Formula & Space group & Case & Method & Remark & top zone-centre optical mode [cm^-1] \\
\hline
brownmillerite In$_2$Sr$_2$O$_5$ & Ima2, orthorhombic & -2.4% biaxial strain in the (100) plane & DFT (PBEsol) & without LO-TO splitting & 730 \\
AuAgCl$_4$ & C2/c, monoclinic & +2% biaxial strain in the (001) plane, other dimensions held & HSE06+D3(BJ) & without LO-TO splitting & 362 \\
SnSiGe2 & Pmm2 & - & r2SCAN meta-GGA & without LO-TO splitting & 367 \\
V$_5$ZrN$_6$ & P-3m1, trigonal & - & DFT (PBEsol) & without LO-TO splitting & 617 \\
shandite-type In$_2$Ni$_3$Se$_2$ & - & -2.25% biaxial strain in the (11-20) plane, other dimensions held & DFT (PBEsol) & without LO-TO splitting & 356 \\
Ti$_3$C$_2$N & I4/mmm, tetragonal & - & SevenNet-l3i5 (machine-learned potential) & without LO-TO splitting & 689 \\
Ba2MnTeO6 & Fm-3m & -1.5% biaxial strain in the (001) plane & PBE0 & not the ground state; without LO-TO splitting & 733 \\
Rb$_3$KCl$_4$F$_4$ & Amm2, orthorhombic & +3.6% shear strain between [001] and [100] & DFT (PBEsol) & without LO-TO splitting & 427 \\
InMg$_3$Ni$_2$Rh$_2$ & Fmmm, orthorhombic & +3% biaxial strain in the (100) plane, other dimensions held & PET-MAD-S 1.6 (machine-learned potential) & without LO-TO splitting & 292 \\
AgIrCo & I4mm, tetragonal & on the lattice of CoNiAg & r2SCAN meta-GGA & without LO-TO splitting & 288 \\
NiMn$_2$Cr & P4/mmm, tetragonal & +1.5% uniaxial strain along [100] & r2SCAN meta-GGA & doubtful; without LO-TO splitting & 255 \\
Al$_2$AsSb & P3m1, trigonal & - & PET-OMAD-S (machine-learned potential) & without LO-TO splitting & 344 \\
AlInSc$_2$N$_4$ & R-3m, rhombohedral & - & DFT (PBEsol) & without LO-TO splitting & 675 \\
Ti$_2$Ba$_3$O$_7$ & I4/mmm, tetragonal & - & SevenNet-0+D3(BJ) (machine-learned potential) & without LO-TO splitting & 604 \\
hcp Fe & P63/mmc & +1.5% biaxial strain in the (11-20) plane, other dimensions held & EAM (force field) & without LO-TO splitting & 172 \\
GeSi$_{10}$C & P3m1, trigonal & - & MACE-MPA-0 (machine-learned potential) & without LO-TO splitting & 637 \\